Computed values

When the band of the O-H stretch of OH bonded to La and Si (one mode per cell) at the reacting site before the step La-O-H* + HfCl4 → La-O-HfCl3* + HCl (earlier: LaCp3 binds at O-H and loses Cp as CpH, then H2O replaces the grafted group's Cp with OH, releasing CpH (twice)) on low-cristobalite SiO2(101) (single-silanol coverage: 4.9 nm⁻²) (cell area 1.6 nm²) is calculated with DFT-PBEsol (remark: other bonds also changed, which the equation doesn't show), the average length of the bonds undergoing the stretching vibration is 0.976 Å.